Simulation summary

Σ5 (001) twist grain boundary in rock-salt MgO; r²SCAN; radius of the largest interstitial hole, to the nearest nucleus: 2.22 Å